We ran r2SCAN+rVV10 on Th2Sb3Se (P4mm) and found that its crystal density is 8.93 g/cm³, its formation energy with respect to competing phases is -14 meV/atom, its cohesive energy is 5.19 eV atom⁻¹ and its D(EF) is 0.21 per eV per atom.
We ran r2SCAN+rVV10 on ScInS3 (#141) and found that its crystal density is 3.68 g/cm³, its formation energy with respect to competing phases is 34 meV/atom and its cohesive energy is 4.68 eV atom⁻¹.
When Sr3(BO3)2 (R-3c) is calculated with r2SCAN, the crystal density is 4.26 g/cm³, the formation energy with respect to competing phases is -80 meV/atom and the cohesive energy is 6.26 eV atom⁻¹.
We ran r2SCAN on CrNiB (Cmcm) (no spin) and found that its crystal density is 7.48 g/cm³, its cohesive energy is 4.98 eV atom⁻¹ and its D(EF) is 0.766 per eV per atom.
When Si2Se (#63) is calculated with r2SCAN, the crystal density is 3.17 g/cm³, the formation energy with respect to competing phases is 58 meV/atom and the cohesive energy is 4.16 eV atom⁻¹.
When Pm3Au5 (#63) is calculated with r2SCAN, the crystal density is 12.61 g/cm³, the formation energy with respect to competing phases is 40 meV/atom and the D(EF) is 0.62 per eV per atom.
We ran r2SCAN on Ti3Sn2 (#127) (without spin polarization) and found that its crystal density is 6.53 g/cm³, its cohesive energy is 4.38 eV atom⁻¹ and its D(EF) is 0.877 per eV per atom.
We ran r2SCAN on YFeB4 (#55) and found that its crystal density is 5.43 g/cm³, its formation energy with respect to competing phases is -21 meV/atom, its cohesive energy is 6.18 eV atom⁻¹ and its D(EF) is 0.20 per eV per atom.
We ran r2SCAN+rVV10 on ZrTi2Ga5 (#139) and found that its crystal density is 6.92 g/cm³, its formation energy with respect to competing phases is 17 meV/atom, its cohesive energy is 4.43 eV atom⁻¹ and its D(EF) is 0.42 per eV per atom.
We ran r2SCAN on CrB-type ZrPd and found that its crystal density is 8.63 g/cm³, its formation energy with respect to competing phases is -20 meV/atom, its cohesive energy is 5.58 eV atom⁻¹ and its D(EF) is 0.51 per eV per atom.
When alpha-Na2PtO3 (#15) is calculated with r2SCAN, the crystal density is 7.18 g/cm³, the formation energy with respect to competing phases is 6 meV/atom and the cohesive energy is 4.05 eV atom⁻¹.
When Cs2HgPdBr6 (#139) is calculated with r2SCAN+rVV10, the crystal density is 5.26 g/cm³, the formation energy with respect to competing phases is -12 meV/atom and the cohesive energy is 2.73 eV atom⁻¹.
When PbLaCuS3 (#62) is calculated with r2SCAN, the crystal density is 6.27 g/cm³, the formation energy with respect to competing phases is 17 meV/atom and the cohesive energy is 4.59 eV atom⁻¹. As measured, PbLaCuS3 (orthorhombic) has a density of 6.341 g/cm³ (calculated from lattice parameters, X-ray diffraction).
When AgPt2Se3 (#164) is calculated with r2SCAN+rVV10, the crystal density is 10.00 g/cm³, the formation energy with respect to competing phases is -13 meV/atom and the cohesive energy is 4.28 eV atom⁻¹.
We ran r2SCAN+rVV10 on PrGeBi (#63) and found that its crystal density is 8.54 g/cm³, its formation energy with respect to competing phases is 27 meV/atom and its D(EF) is 0.29 per eV per atom.
We ran r2SCAN+rVV10 on Tl2SnSe5 (#140) and found that its crystal density is 6.95 g/cm³, its formation energy with respect to competing phases is 23 meV/atom and its cohesive energy is 3.03 eV atom⁻¹.
When NdNi2Ge2 (#139) is calculated with r2SCAN, the crystal density is 8.11 g/cm³, the formation energy with respect to competing phases is -46 meV/atom and the D(EF) is 0.67 per eV per atom.
We ran r2SCAN+rVV10 on (H3O)4HfTaF12 (P-1) and found that its crystal density is 3.68 g/cm³, its formation energy with respect to competing phases is 77 meV/atom and its cohesive energy is 4.30 eV atom⁻¹.
We ran r2SCAN on RhPd7 (Fm-3m) and found that its crystal density is 11.82 g/cm³, its formation energy with respect to competing phases is 41 meV/atom, its cohesive energy is 4.23 eV atom⁻¹ and its D(EF) is 1.41 per eV per atom.
When sylvanite (AgAuTe4) is calculated with r2SCAN+rVV10, the crystal density is 7.95 g/cm³, the formation energy with respect to competing phases is -20 meV/atom, the cohesive energy is 2.91 eV atom⁻¹ and the D(EF) is 0.04 per eV per atom. When it is measured, the density is 8.16 g/cm³ (sylvanite, from specific gravity).
When PdSc7Hf16N16 (#69) (without spin polarization) is calculated with r2SCAN, the crystal density is 10.36 g/cm³, the cohesive energy is 6.77 eV atom⁻¹ and the D(EF) is 0.41 per eV per atom.
We ran r2SCANh on Ag4HgGa3(SO4)8 (#12) and found that its crystal density is 4.38 g/cm³ and its formation energy with respect to competing phases is 25 meV/atom.
We ran r2SCAN on chalcopyrite LiInSe2 (#122) and found that its crystal density is 4.41 g/cm³, its formation energy with respect to competing phases is -72 meV/atom and its cohesive energy is 3.31 eV atom⁻¹. Experiment gives LiInSe2 (orthorhombic, Pna21) a density of 4.47 g/cm³.
We ran r2SCAN on defect chalcopyrite CdGa2Se4 and found that its crystal density is 5.16 g/cm³, its formation energy with respect to competing phases is -19 meV/atom and its cohesive energy is 3.16 eV atom⁻¹. Experimentally, CdGa2Se4 (I-4) has a density of 5.32 g/cm³ (defect chalcopyrite).